Simulation summary

1. HgZnTe2 (I-42d), start: r²SCAN, carriers: electrons: G0W0@r2SCAN, with spin-orbit coupling where it matters, at 300 K m*_DOS (electrons, G0W0) 0.06 m₀
2. TlScZr2Se6 (R-3), start: r²SCAN, carriers: electrons: G0W0@r2SCAN, with spin-orbit coupling where it matters, at 300 K m*_DOS (electrons, G0W0) 1.67 m₀